First-principles data

With LAK on r2SCAN geometries, we obtain for a Zn atom (bonded to 4 O at 1.93 to 2.01 Å) in amorphous gallium zinc oxide with an atomic Ga:Zn ratio of 1:5 (defect-free quenched configuration #3) (remark: such values missed their lab check; a learned potential made the glass) a ⁶⁷Zn quadrupole coupling C_Q (eQV_zz/h) of 15.9 MHz.

With LAK on r2SCAN geometries, we obtain for a Zn atom (with a share of the trapped electrons; neighbours O at 1.96 and 2.08 Å; nearest metal Zn at 2.31 Å; 3.88 Å from the defect) at interstitial H (charge -1; as a hydroxyl; nearest metals Ga at 2.5 Å, Zn at 2.5 Å, Zn at 2.5 Å, Zn at 2.6 Å and Ga at 2.7 Å) in amorphous gallium zinc oxide with an atomic Ga:Zn ratio of 2:1 (remark: such values missed their lab check; a learned potential made the glass; metals trap two of the electrons; includes a lasting rearrangement of the glass; the sign means little, as η is near 1) a ⁶⁷Zn quadrupole coupling C_Q (eQV_zz/h) of 35.0 MHz and a η (EFG) of 0.86.

With HSE06 on r2SCAN geometries, we obtain for a Zn atom (bonded to 4 O; 3.80 Å from the defect) at an O vacancy (charge 0; the missing O was bonded to 1 Ga and 2 Zn; nearest metals Zn at 1.3 Å, Ga at 1.6 Å, Zn at 1.7 Å, Zn at 3.4 Å and Ga at 3.5 Å) in amorphous gallium zinc oxide with an atomic Ga:Zn ratio of 1:2 (remark: such values missed their lab check; a learned potential made the glass) a ⁶⁷Zn quadrupole coupling C_Q (eQV_zz/h) of 24.0 MHz.

Calculations on a Zn atom (neighbours O at 1.95, 1.98 and 2.04 Å; H at 1.67 Å; nearest metal Zn at 2.71 Å; 1.67 Å from the defect) at an O vacancy holding one H (charge -1; as H on metal; the missing O was bonded to 4 Zn; nearest metals Zn at 1.6 Å, Zn at 1.6 Å, Zn at 1.8 Å, Zn at 2.1 Å and Zn at 3.3 Å) in amorphous In-Zn oxide (In:Zn = 1:2) with DFT-r2SCAN (remark: such values missed their lab check; a learned potential made the glass; it may ionize in a larger cell; metals trap two of the electrons, and in HSE06 such forms are almost never as stable as charge +1) yield a ⁶⁷Zn quadrupole coupling C_Q (eQV_zz/h) of 21.5 MHz and a η (EFG) of 0.69.